Calculated properties

compound, symmetry, system, functional, e²qQ/h for ¹⁷O [MHz], spin density integrated over the atom's Voronoi cell [electrons]
α-Al2O3, -, "complex formed by La replacing Al and C replacing Al (La_Al–C_Al), charge -2, spin 1/2, about C1 symmetry, nucleus: O with 4 Al at 1.84 to 1.99 Å, 2.37 Å from the atom with the most spin", r2SCAN on HSE06 geometries, 2.53, 0.037
monoclinic HfO2, "P21/c, #14", "complex formed by a H interstitial and Sc replacing Hf (H_i–Sc_Hf), charge +1, spin 1/2, about C1 symmetry, nucleus: O with 3 Hf at 2.02 to 2.21 Å, 2.74 Å from the atom with the most spin", r2SCAN on HSE06 geometries, -1.02, 0.071